Computed values

Formula & Symmetry & Case & Method & Remark & Isotropic hyperfine parameter a for ¹⁷O [MHz] & Axial component of the ¹⁷O hyperfine tensor, (A∥ − A$_{iso}$)/2 [MHz] & Electric quadrupole interaction constant eQV_zz/h of O-17 [MHz] & Site spin magnetisation (Voronoi-cell integration) [electrons] \\
\hline
monoclinic hafnium dioxide & P2$_1$/c & defect pair of a Cu interstitial defect and a substitutional In impurity at the Hf site, charge -1, spin 1/2, about C1 symmetry, nucleus: O with 4 Hf at 2.12 to 2.30 Å, 2.89 Å from the atom with the most spin & DD-PBE0 on HSE06 geometries & this charge is never the stable one & -14.8 & -7.47 & -0.46 & 0.067 \\